Task: estimate the PBEsol on r²SCAN+rVV10 geometries result for a (111)-cut slab of cubic ZrO2 (P-43m) with 5 cationic layers and vacuum on both sides (with 4 H2O taken up on each face per 45 Å² cell) (remark: not checked against measurements; the film left that phase as it relaxed, and what it became depends on the search).
Answer: excess energy per surface area (mean of both faces, relative to the crystal and free H2O at 0 K) -0.425 J/m² and energy relative to the bulk monoclinic (P21/c) phase and free H2O at 0 K -19.6 meV per cation